Computed values

In experiments on Cd1 F2 (Fm-3m), the band gap is 8.0 eV (approximate value).
Task: estimate the GGA-PBE result for Cd1 F2 (Pbcn) (remark: doubtful).
Answer: computed Eg 2.94 eV

Q: What does PBE0@PBE give for Hf1 O8 Si2 Zr1 (I4̄m2) ((001) in-plane biaxial strain of +3%)?
A: The computed Eg is 7.61 eV.

Task: estimate the PBE+D3(BJ) result for Mo2 S1 Se1 Te2 (P3m1) (+1.5% biaxial strain parallel to (0001), zero out-of-plane strain).
Answer: computed Eg 0.17 eV

When Hf1 O2 (monoclinic, P21/c) is measured, the band gap is 5.7 eV.
Q: What does GGA-PBE give for Hf1 O2 (Pnma)?
A: The computed Eg is 4.60 eV.

Task: estimate the revPBE result for Ag5 Cu1 Ga1 Sn1 (Pmm2) (at p = 7.5 GPa).
Answer: computed Eg 0.00 eV

Q: What does r2SCAN meta-GGA give for Ge1 Mn5 Ni1 Sn1 (Amm2)?
A: The computed Eg is 0.00 eV.

Q: What does DFT-LDA give for HfGeO4 (I-4m2)?
A: The computed Eg is 2.64 eV.

Q: What does LAK give for Ba2CdGe2O7 (P-421m)?
A: The computed Eg is 3.48 eV.

Q: What does GGA-PBEsol give for a freestanding sheet of Bi2 Br1 Cl4 I1 (isotropic in-plane strain of +0.5%)?
A: The computed Eg is 3.00 eV.

Measurements on PbGeO3 (phase not stated) find an optical gap of 3.94 eV (powder, nanostructure, flower-like microstructures of nanorods 100-300 nm wide, optical absorption edge).
Task: estimate the HSE06@PBE result for PbGeO3 (R32).
Answer: computed Eg 2.02 eV

Q: What does PBE+D3(BJ) give for Au1 Ga1 O2 (P3m1)?
A: The computed Eg is 0.00 eV.

Q: What does GGA-PBEsol give for Ga2 In1 O6 Sc1 (R3)?
A: The computed Eg is 2.77 eV.

Task: estimate the DFT-LDA result for CoPt2Ni (P3m1) (+3% biaxial strain in the (0001) plane).
Answer: computed Eg 0.00 eV

Q: What does GGA-PBE give for Ca1 O6 Sr1 Ti2 (P4/mmm)?
A: The computed Eg is 1.94 eV.

Task: estimate the BLYP result for Cu1 Ni1 (P6̄m2).
Answer: computed Eg 0.00 eV

Task: estimate the AM05 result for Ge1 Pt4 Si1 (P6̄m2) (in the Ru₄GeSi lattice).
Answer: computed Eg 0.00 eV